compound & space group & system & functional & elastic strain energy [meV/atom] & mean in-plane stress (negative in compression) [GPa] \\
\hline
Hf2Ti3N5 & R-3m & +2% biaxial strain in the (0001) plane & PET-MAD-S 1.6 (machine-learned potential) & 10.60 & 8.006 \\